Simulation summary

According to ωB97M-V//r2SCAN+rVV10, HCl adsorbed on bare Si(111), with adatoms and rest atoms (2×2) (non-dissociative adsorption, θ = 0.65 nm⁻²) (remark: the same calculation in r2SCAN+rVV10 missed its lab check; at best metastable, as a reacted form is lower in r2SCAN+rVV10) has an adsorption energy (negative if bound) of -0.26 eV.
According to HSE06-D3//r2SCAN+rVV10, HNEtMe adsorbed on amorphous HfO2 with 6.7 OH per nm² (non-dissociative adsorption, θ = 0.84 nm⁻²) (remark: not checked against measurements; one small patch, and a learned potential made the glass) has an adsorption energy (negative if bound) of -1.41 eV.
At the r2SCAN+rVV10//rev-vdW-DF2 level, CO2* on O-precovered Ru(0001), 5.9 O nm⁻² (1.02 nm² surface supercell) (remark: the same calculation in rev-vdW-DF2 missed its lab check on clean surfaces) shows an adsorption energy (negative if bound) of -0.49 eV.
According to rev-vdW-DF2//r2SCAN+rVV10, HNiPr2 adsorbed on α-cristobalite SiO2(101) with 4.9 single silanols per nm² (coverage 0.61 per nm², intact) (remark: the same calculation in r2SCAN+rVV10 missed its lab check) has an adsorption energy (negative if bound) of -0.95 eV.
At the vdW-DF2 level, WOF4 adsorbed on bare Cu(111) (coverage 1.14 per nm², intact) (remark: the same calculation in r2SCAN+rVV10 missed its lab check) shows an adsorption energy (negative if bound) of -0.40 eV.
At the r2SCAN+rVV10//rev-vdW-DF2 level, TaCp(CO)4 adsorbed on Si-terminated TaSi2(10-12) (remark: the same calculation in rev-vdW-DF2 missed its lab check; the surface itself rearranges) shows an adsorption energy (negative if bound) of -1.39 eV and a formation energy (against Ta(s), CH4(g), H2O(g) and H2(g)) of 13.43 eV.
At the rev-vdW-DF2 level, SiF3N(CH3)2 adsorbed on the Si-terminated (112) surface of tetragonal MoSi2 (remark: this method missed its lab check) shows an adsorption energy (negative if bound) of -0.83 eV and a formation energy (against CH4(g), NH3(g), SiH4(g), HF(g) and H2(g)) of -3.40 eV.
At the RPBE-D3//r2SCAN+rVV10 level, CO2 adsorbed on hydroxylated hexagonal La2O3(0001), with 10.0 OH per nm² (coverage 0.83 per nm², intact) (remark: not checked against measurements; one of several forms of this termination; the surface is metastable, as it has a lower form; a bond of the surface opens) shows an adsorption energy (negative if bound) of -0.82 eV.
At the ωB97M-V//r2SCAN+rVV10 level, SiCl4 adsorbed on amorphous Al2O3 with 7.2 F per nm² (non-dissociative adsorption, θ = 0.90 nm⁻²) (remark: not checked against measurements; one small patch, and a learned potential made the glass; the surface is metastable, as it has a lower form) shows an adsorption energy (negative if bound) of -0.66 eV.
At the r2SCAN+rVV10//rev-vdW-DF2 level, atomic F adsorbed on Mo(110) precovered with 16.9 Si per nm² (1.12 nm² cell) (remark: the same calculation in rev-vdW-DF2 missed its lab check on clean surfaces) shows an adsorption energy (negative if bound) of -5.12 eV and a change in adsorption energy from the clean surface (positive if weaker) of 0.02 eV.
At the optB88-vdW//rev-vdW-DF2 level, Ir(acac)(CO)2 adsorbed on Ir(111) precovered with 6.2 CH3 per nm² (1.61 nm² cell, acac: acetylacetonate) (remark: the same calculation in rev-vdW-DF2 missed its lab check on clean surfaces) shows an adsorption energy (negative if bound) of -1.68 eV and a change in adsorption energy from the clean surface (positive if weaker) of 1.31 eV.
At the RPBE//rev-vdW-DF2 level, iPr-dad adsorbed on Co/Si-terminated CoSi2(110) (iPr-dad: 1,4-diisopropyl-1,4-diazabutadiene) (remark: the same calculation in rev-vdW-DF2 missed its lab check) shows an adsorption energy (negative if bound) of -0.35 eV and a formation energy (against CH4(g), NH3(g) and H2(g)) of 9.25 eV.
According to rev-vdW-DF2//r2SCAN+rVV10, iPrOH adsorbed on hydroxylated anatase TiO2(001), with 4.7 terminal OH per nm² (non-dissociative adsorption, θ = 0.78 nm⁻²) (remark: not checked against measurements; the real surface's reconstruction is left out) has an adsorption energy (negative if bound) of -0.76 eV.
At the CCSD(T)-corrected RPA+rSE//r2SCAN+rVV10 level, HCl adsorbed on β-Si3N4(0001) carrying 6.0 F atoms and 6.0 NH groups per square nanometre (non-dissociative adsorption, θ = 0.67 nm⁻²) (remark: not checked against measurements) shows an adsorption energy (negative if bound) of -0.23 eV.
According to ωB97M-V//r2SCAN+rVV10, O adatom on H-terminated Ge(111) (one H per top-layer Ge atom) (surface concentration 0.80E14 cm-2) (remark: not checked against measurements; at best metastable, as a reacted form is lower in r2SCAN+rVV10; a bond of the surface opens) has an adsorption energy (negative if bound) of -4.54 eV and an adsorption energy (against half a free O2 molecule) of -1.86 eV.
At the RPA@PBEsol//r2SCAN+rVV10 level, Mo(CO)6 adsorbed at the bare (-111) face of monoclinic ZrO2 (non-dissociative adsorption, θ = 0.75 nm⁻²) (remark: not checked against measurements) shows an adsorption energy (negative if bound) of -0.92 eV.
At the RPBE//rev-vdW-DF2 level, SiI3CH3 on Si-terminated C54-TiSi2(111) (remark: the same calculation in rev-vdW-DF2 missed its lab check) shows an adsorption energy (negative if bound) of 0.43 eV and a formation energy (against CH4(g), SiH4(g), HI(g) and H2(g)) of -1.16 eV.
According to optB88-vdW//rev-vdW-DF2, SiH3I on the silicon-terminated IrSi(011) surface, Miller index referred to axes b < a < c (remark: the same calculation in rev-vdW-DF2 missed its lab check; some starts fell apart, so it may be short-lived) has an adsorption energy (negative if bound) of -0.59 eV and a formation energy (against SiH4(g), HI(g) and H2(g)) of -1.26 eV.
At the RPBE level, NO/NH-terminated TiN(111), NH filling the next N layer (non-dissociative adsorption, θ = 1.08 nm⁻²) (remark: not checked against measurements; an idealized termination; a bond of the surface opens) shows an adsorption energy (negative if bound) of -0.10 eV.
According to RPBE//rev-vdW-DF2, Ni(iPr-dad)2 adsorbed on Ni/Si-terminated NiSi(111) precovered with 13.0 Si per nm² (1.54 nm² cell, iPr-dad: 1,4-diisopropyl-1,4-diazabutadiene) (remark: the same calculation in rev-vdW-DF2 missed its lab check on clean surfaces; the search may have missed a lower arrangement of the layer) has an adsorption energy (negative if bound) of 0.58 eV.
According to RPBE-D3//r2SCAN+rVV10, SiH2Cl2 on amorphous Si2N2O with 1.7 NH2/nm², 3.4 OH/nm² and 3.4 NH/nm² (non-dissociative adsorption, θ = 0.85 nm⁻²) (remark: not checked against measurements; one small patch, and a learned potential made the glass; the surface is metastable, as it has a lower form) has an adsorption energy (negative if bound) of -0.51 eV.
According to optB88-vdW//rev-vdW-DF2, adsorbed AlBr on Al-terminated Al3Ta(110) (remark: the same calculation in rev-vdW-DF2 missed its lab check; the surface itself rearranges; some starts fell apart, so it may be short-lived) has an adsorption energy (negative if bound) of -1.49 eV and a formation energy (against Al(s), HBr(g) and H2(g)) of -1.30 eV.
At the RPBE//rev-vdW-DF2 level, cyclo-[C(CH2CH3)CH2CH2CH2CH] on Si-terminated NiSi2(111) (remark: the same calculation in rev-vdW-DF2 missed its lab check) shows an adsorption energy (negative if bound) of 0.23 eV and a formation energy (against CH4(g) and H2(g)) of 7.03 eV.
At the RPBE//rev-vdW-DF2 level, Rh(acac)3 adsorbed on Rh(111) precovered with 0.6 acac per nm² (1.57 nm² cell, acac: acetylacetonate) (remark: the same calculation in rev-vdW-DF2 missed its lab check on clean surfaces) shows an adsorption energy (negative if bound) of 1.95 eV and a change in adsorption energy from the clean surface (positive if weaker) of 0.40 eV.